DFT results

merenskyite (palladium ditelluride) | the Boltzmann equation for a metal (on r2SCAN's electron-phonon coupling, with PBEsol's spin-orbit correction) | electron MFP at 300 K (r²SCAN, incl. SOC correction if any) 6.1 nm | intrinsic (phonon-limited) resistivity ρe-ph at T = 300 K (r²SCAN plus SOC correction, if any) 27.78 μΩ·cm | r2SCAN resistivity of a square wire of width 8 nm at 300 K, including any spin-orbit correction 44.4 μΩ·cm | Drude momentum relaxation time of electrons at 300 K in r2SCAN, with any spin-orbit coupling correction included 7.2 fs | resistivity anisotropy ρ_max/ρ_min 1.19 | phonon-limited electrical resistivity at 300 K in the lowest-resistivity direction 26.33 μΩ·cm
(111) tetragonal W7Zr surface (No. 123) | r2SCAN+rVV10 | E_surf 3.85 J m⁻²
La4GeSbTe2 (P2/m) | GGA-PBEsol | bulk modulus K 59 GPa
(110) monoclinic Zr2Sc2O7 surface (No. 12) | r²SCAN | E_surf 1.08 J m⁻²